{"compound": "Mg3Pd12W", "space_group": "P4/mmm", "method": "PBEsol", "average volume per atom [Å³ per atom]": 15}
{"compound": "HfSe3TeV", "space_group": "Pm", "method": "r²SCAN+D3(BJ)", "mean distance d_avg of the 6 nearest atoms from the Hf site [Å]": 2.705}
{"compound": "AsS4Y6", "space_group": "Cmcm", "system": "on the lattice of Sc6AsS4", "method": "HSE06", "mean density of states in a window of roughly ±0.4 eV centred on E_F [states/eV per atom]": 0.393}
{"compound": "NO2ScTi", "space_group": "Imma", "method": "PBEsol0", "calculated energy band gap [eV]": 1.5}
{"compound": "Ni9Sb2Zn", "space_group": "P4/mmm", "method": "PET-OMat-S (machine-learned potential)", "average volume per atom [Å³ per atom]": 12}
{"compound": "BaNbP2", "space_group": "R-3m", "method": "PBEsol", "mean density of states in a window of roughly ±0.2 eV centred on E_F [states/eV per atom]": 0.599, "average v_F [10⁵ m/s]": 3.760, "arithmetic mean of the Voigt and Reuss shear moduli [GPa]": 53.01, "Young's modulus E in the Hill approximation [GPa]": 132.8, "elastic stiffness coefficient c11 [GPa]": 145.8, "elastic stiffness coefficient c12 [GPa]": 40.47}
{"compound": "Co4EuP3", "space_group": "P4/mmm", "system": "+2% biaxial strain in the (001) plane, other dimensions held", "method": "HSE06", "calculated energy band gap [eV]": 0.0}
{"compound": "Ni4SbZr", "space_group": "F-43m", "method": "HSE06", "mean density of states in a window of roughly ±0.2 eV centred on E_F [states/eV per atom]": 0.116, "spin polarization near the Fermi level [%]": -5.36, "highest spin magnetic moment among all atomic sites [μ_B]": 0.466}
{"compound": "YCr2Ga2", "space_group": "I4/mmm", "method": "MS1", "magnetic moment [μB per atom]": 0.0}
{"compound": "CO3Pb", "space_group": "Pmmn", "experimental value": "CO3Pb (orthorhombic, Pnma): formation enthalpy = -699.6 kJ/mol (298 K)", "method": "SCAN", "remark": "doubtful: it includes the strain energy of another functional's geometry", "formation energy from the elements [eV/atom]": -1.5}
{"compound": "AgCuS4SiZn", "space_group": "I-4", "method": "TASK", "conduction-band effective mass [mₑ]": 0.28}
{"compound": "Cd2PbSSe2", "space_group": "Imm2", "method": "HSE06", "formation energy from the elements [eV/atom]": -0.6}